Computed values

reaction chd* → cyclo[CH2CHCHCHCHCH]* + H* on Ru(0001) precovered with 9.8 O per nm², 1.02 nm² cell, chd: 1,3-cyclohexadiene by optB88-vdW//rev-vdW-DF2 (remark: the same calculation in rev-vdW-DF2 missed its lab check on clean surfaces' barriers; any barrier to entering the layer is left out) -> energy of the transition state relative to the gas-phase reactant -0.97 eV